HISS gives Mg on C's site next to interstitial H in C in Fd-3m (net spin 1 μB at charge 0 and 0 μB at charge -1) (remark: this method missed its lab check) a charge-state transition level (0/-1) referenced to the VBM of 2.33 eV and a charge-state transition level (0/-1) under the CBM of 3.69 eV.
r²SCAN gives the carbon-gallium pair (CO–GaAl) in corundum (aluminium oxide) (in its lowest form at each charge) (remark: not checked against measurements) a charge-state transition level (-1/-2) referenced to the VBM of 4.58 eV, a pressure dependence of the (-1/-2) level above E<sub>V</sub>, d(E<sub>T</sub> − E<sub>V</sub>)/dP of 32 meV/GPa and a rate of change with pressure of E<sub>C</sub> − E<sub>T</sub> for the (-1/-2) level of 18 meV/GPa.
DD-r2SCAN gives Al on Si's site next to interstitial C in 4H-SiC in P63mc (in its lowest form at each charge) (remark: not checked against measurements) a charge-state transition level (0/-1) referenced to the VBM of 2.18 eV, a pressure dependence of the (0/-1) level above E<sub>V</sub>, d(E<sub>T</sub> − E<sub>V</sub>)/dP of 2 meV/GPa and a rate of change with pressure of E<sub>C</sub> − E<sub>T</sub> for the (0/-1) level of 1 meV/GPa.
HSE gives Si on Mg's site in MgZnSe2 in P-4m2 (an ordered alloy) (remark: the host's gap may be too narrow) a charge-state transition level (+2/0) referenced to the VBM of 2.05 eV and a charge-state transition level (+2/0) under the CBM of 0.89 eV.
DD-RSH-CAM predicts that Ca on Al's site in rhombohedral LaAlO3 in R-3c (remark: r2SCAN misplaces the host's 4f levels; a charge may not be stable; the carriers may be the host's own; the host's gap may be too wide; this method missed its lab check) has a charge-state transition level (+1/0) referenced to the VBM of 1.23 eV and a charge-state transition level (+1/0) under the CBM of 5.18 eV.
DD-PBE0 on r2SCAN geometries predicts that an excess Tl atom in non-crystalline Al<sub>2</sub>O<sub>3</sub> (mean over cells' lowest sites) (remark: not checked against measurements; a learned potential made the glass; charge or spin leaves the guest in some cells; an electronic state is unsure) has a charge-state transition level (+1/0) referenced to the VBM of 6.07 eV.
HSE predicts that substitutional Re on the Sn site in freestanding 1T-SnS<sub>2</sub> monolayer (remark: the defect holds the carrier little better than the perfect sheet does; such values missed their lab check) has a charge-state transition level (+2/+1) referenced to the VBM of -0.12 eV, a charge-state transition level (+2/+1) under the CBM of 2.64 eV and a (+2/+1) charge transition level relative to the vacuum level of -7.56 eV.
r2SCAN with HSE06 band edges predicts that silver on the hafnium site (AgHf) in HZO (HfZrO<sub>4</sub>) in P2<sub>1</sub> (an ordered alloy) (remark: less sure for a partly filled d or f shell; the host's gap may be too narrow) has a charge-state transition level (-2/-3) referenced to the VBM of 2.98 eV and a charge-state transition level (-2/-3) under the CBM of 2.72 eV.
r2SCAN with HSE06 band edges gives Ir on Be's site in wurtzite BeO in P63mc (remark: spin-orbit coupling matters here, and is left out; less sure for a partly filled d or f shell; an unsure finite-size correction; the host's gap may be too narrow) a charge-state transition level (+3/+2) referenced to the VBM of 1.06 eV, a charge-state transition level (+3/+2) under the CBM of 8.50 eV, a charge-state transition level (+2/+1) referenced to the VBM of 2.35 eV, a charge-state transition level (+2/+1) under the CBM of 7.21 eV, a charge-state transition level (-2/-3) referenced to the VBM of 7.43 eV and a charge-state transition level (-2/-3) under the CBM of 2.13 eV.
dielectric-dependent range-separated hybrid r2SCAN predicts that Re interstitial within a freestanding 2H-MoS<sub>2</sub> monolayer (remark: the same atoms are lower as another defect; such values missed their lab check) has a charge-state transition level (+1/0) referenced to the VBM of 1.17 eV, a charge-state transition level (+1/0) under the CBM of 1.58 eV, a (+1/0) charge transition level relative to the vacuum level of -5.49 eV, a charge-state transition level (0/-1) referenced to the VBM of 2.23 eV, a charge-state transition level (0/-1) under the CBM of 0.52 eV and a (0/-1) charge transition level relative to the vacuum level of -4.43 eV.
HISS predicts that C on O's site next to F on O's site in α-quartz SiO2 in P3221 (net spin 0 μB at charge +1 and 1 μB at charge 0) (remark: this method missed its lab check) has a charge-state transition level (+1/0) referenced to the VBM of 2.05 eV and a charge-state transition level (+1/0) under the CBM of 6.92 eV.
HSE predicts that Cu on Si's site in HfSiO4 in I41/amd (remark: less sure for a partly filled d or f shell; the host's gap may be too narrow; this method missed its lab check) has a charge-state transition level (-2/-3) referenced to the VBM of 5.66 eV and a charge-state transition level (-2/-3) under the CBM of 1.58 eV.